Calculated properties

| formula | space group | functional | remark | magnetic moment per atom [μ_B/atom] |
|---|---|---|---|---|
| MoLiO$_3$ | R3c, #161 | r²SCAN | - | 0.00 |
| HgZn2Br6 | C2/m | r2SCAN+rVV10 | - | 0.00 |
| FeK$_2$IO$_6$ | P-3m1, #164 | r2SCAN+U | - | 0.00 |
| Ta$_2$O$_5$ | C2/m, #12 | r²SCAN | - | 0.00 |
| Mn$_2$CsAsS | Cmcm, #63 | r²SCAN | - | 0.00 |
| RhLi$_2$O$_3$ | C2/m, #12 | r²SCAN | the magnetic order is undecided | 0.17 |
| Mo$_2$HfN | P4/nmm, #129 | r²SCAN | - | 0.00 |
| PtCo$_2$Mg$_4$O$_8$ | I4/mmm, #139 | r2SCAN+U | - | 0.00 |
| Cr$_4$CN$_2$Cl$_2$ | P-3m1, #164 | r2SCAN+rVV10 | - | 0.00 |
| CrKCl$_3$ | Pnma, #62 | GGA-PBE | - | 0.80 |
| Mn$_2$Sr$_5$O$_9$ | Imm2, #44 | r2SCAN+U | - | 0.00 |
| Y3Bi5Se12 | Pm | r²SCAN | - | 0.00 |
| PaON | F-43m | r²SCAN | - | 0.00 |
| Ga$_2$CoMnTh | Imm2, #44 | r²SCAN | - | 0.00 |
| BeSrPH | P4/nmm, #129 | r²SCAN | - | 0.00 |
| Cs$_2$SbAs$_2$ | Fmmm, #69 | r²SCAN | - | 0.00 |
| MnCs$_3$Br$_5$ | I4/mcm, #140 | r2SCAN+rVV10 | the magnetic order is undecided | 0.00 |
| AuAgBr$_3$Cl | Cc, #9 | r2SCAN+rVV10 | - | 0.00 |
| normal spinel Al$_2$MgO$_4$ | - | r²SCAN | - | 0.00 |
| ZrCoNiGa | F-43m | r²SCAN | - | 0.50 |
| YB | R-3m, #166 | GGA-PBE | - | 0.00 |
| LaO(OH) | P21 | r2SCAN+rVV10 | - | 0.00 |
| Ga$_3$Ni$_{12}$Hf | P4/mmm, #123 | r²SCAN | the magnetic order is undecided | 0.16 |
| tetragonal BaHf₂N₄Sr | P4mm | r2SCAN+rVV10 | - | 0.00 |
| Cs2SnSb2S6 | P-3 | r2SCAN+rVV10 | - | 0.00 |
| EuPt2In | Cmc21 | GGA-PBE | - | 0.00 |
| SnAlBa | P-6m2, #187 | r2SCAN+rVV10 | - | 0.00 |
| PSO2F5 | P1 | r2SCAN+D4 | - | 0.00 |
| EuNaCs$_2$Cl$_6$ | Fm-3m, #225 | GGA-PBE | - | 0.60 |
| V6RuSi | Pm-3 | r²SCAN | - | 0.00 |
| Bi$_3$Mo$_3$Ba | P6$_3$/m, #176 | r²SCAN | - | 0.00 |
| IrCs$_2$O$_3$ | Immm, #71 | r²SCAN | the magnetic order is undecided | 0.28 |